Computed values

DFT (PBEsol) gives ScAg$_{4}$Sn (F$\bar{4}$3m) a density of states within about 0.2 eV of the Fermi level of 0.676 states/eV per atom.

PET-MAD-S 1.6+D3(BJ) (machine-learned potential) predicts that Hf$_{2}$ZrSn$_{2}$Se$_{10}$ (P$\bar{3}$m1) (biaxial ε$_{∥}$ = +2%, (0001) plane) has a volume of 26 Å³/atom.

DFT (PBEsol) gives LaNiGaSi (Cmcm) a volume of 18 Å³/atom.

PET-OMAD-S (machine-learned potential) predicts that CaCu2In2S5 (P1) has a formation energy of -0.8 eV/atom.

SevenNet-0 (machine-learned potential) gives NbNi$_{4}$ (I4/m) a volume of 12 Å³/atom.

PET-OMat-S (machine-learned potential) gives Li$_{2}$Lu$_{2}$Pd$_{2}$SnSi (R3m) a volume of 17 Å³/atom.

RPA@r2SCAN gives cubic WC an energy relative to the WC type structure of 460.1 meV/atom.

PBEsol+SOC gives TiCo (Pm$\bar{3}$m) (biaxial ε$_{∥}$ = -2%, (110) plane) a density of states within about 0.2 eV of the Fermi level of 1.186 states/eV per atom, a largest spin moment on one atom of 0.609 μB and a largest orbital moment on one atom, in size of 0.022 μB.

rVV10 predicts that C3H5NTe2 (P-1) (remark: doubtful) has an electron effective mass of 1.12 m_e.

r2SCAN+SOC gives VFe (Imma) (remark: doubtful) a density of states within about 0.2 eV of the Fermi level of 0.732 states/eV per atom, a largest spin moment on one atom of 2.341 μB and a largest orbital moment on one atom, in size of 0.037 μB. Experimentally, VFe (Pm-3m) has an ordered moment of 0.91 μB (for Fe, ordered alloy, average Fe moment).

DFT (PBEsol) gives CaMnAsH (P4/nmm) (at 5 GPa) a lattice constant a of 3.745 Å, a lattice constant c of 7.816 Å, a density of 5.179 g/cm³, a mean distance to the nearest neighbour of 2.278 Å, a shortest distance from As to its first shell of neighbours of 2.365 Å and a longest distance from As to its first shell of neighbours of 2.365 Å.

GLLB-SC gives Ba$_{2}$SrCaS$_{4}$ (P2/m) a calculated band gap of 4.4 eV.